DFT results

Formula; Case; Functional; Remark; log10 of the site-normalised net rate (s⁻¹) at 150 °C, parallel reactions not considered; log10 of the site-normalised net rate (s⁻¹) at 250 °C, parallel reactions not considered; log10 of the site-normalised net rate (s⁻¹) at 350 °C, parallel reactions not considered
OH-terminated amorphous SiO2 (4.1 OH nm⁻²); "reaction O-[C8H11O2Si]* + Ru(EtCp)2 → O-Ru(EtCp)* + [C8H11O2Si]EtCp (Ru(EtCp)2 = bis(ethylcyclopentadienyl)ruthenium) at a full inhibitor layer of trimethoxy(phenyl)silane (bound by SiPh(OMe)3 + H* → SiC8H11O2* + CH4O; 2.1 per nm²), 1.45 nm² supercell, gas pressure 10 Pa"; transition-state theory on ωB97M-V//r2SCAN+rVV10; "not checked against measurements; a higher saddle may lie on the way; from a constrained structure, not a true saddle; one patch of a glass that a learned potential made; the separated products may be too high; the slab has a lower form; with estimated vibrations"; -41.5; -34.0; -29.1
amorphous Si3N4 with 4.3 NH2 and 4.3 NH per nm²; "reaction [CH3O3S]* + Hf(NMe2)4 → NMe2* + [CH3O3S]Hf(NMe2)3 (Hf(NMe2)4 = tetrakis(dimethylamido)hafnium) at a full inhibitor layer of methanesulfonic acid (bound by MeSO3H + NH2* → CH3SO3* + NH3; 3.4 per nm²), 1.16 nm² cell, gas at 10 Pa"; transition-state theory on optB88-vdW//r2SCAN+rVV10; "not checked against measurements; a higher saddle may lie on the way; an unconfirmed saddle; its edge-sharing tetrahedra may be unusually reactive; one patch of a glass that a learned potential made; the slab has a lower form; with estimated vibrations"; -39.1; -32.9; -28.7